Calculated properties

tetragonal (P42/nmc) ZrO2 with La on 6.25% of the cation sites and H on 3.12% of the anion sites, stress-free, one quasi-random Zr30La2O62H2 cell by r2SCAN+rVV10 (remark: this method missed its lab check) → tr(ε^S)/3 (static, relative) 50.1, lowest principal static dielectric constant at constant strain 20.6, intermediate principal low-frequency dielectric constant at constant strain, ionic plus electronic 61.0, greatest principal value of the static relative permittivity tensor at zero strain change 68.6